DFT-PBEsol predicts that trigonal Be2MgF6 (#162) has an energy of formation of -3.20 eV/atom. rVV10 predicts that monoclinic MoRe2S5Te (#8) has an energy of formation of -0.47 eV/atom. rVV10 gives monoclinic SnHf2SSe5 (#8) an energy of formation of -0.96 eV/atom. DFT-HSE06 gives tetragonal GaIr2Ta (#123) (remark: doubtful: it includes the strain energy of another functional's geometry) an energy of formation of -0.75 eV/atom.